DFT results

Within r²SCAN+rVV10, MgMo4B4 [Pmmn] is found to have an enthalpy of formation of -0.45 eV atom⁻¹. Within r2SCAN meta-GGA, BeGa2Se4 [I-4] is found to have an enthalpy of formation of -0.78 eV atom⁻¹.